CsBiNb2O7 (Pmc21), P substituting for O (site 4 of 4), 1 in 28
functional: TASK
net spin magnetization integrated over the cell: 1.006 μB
largest single-site spin moment (m_max): 0.344 μB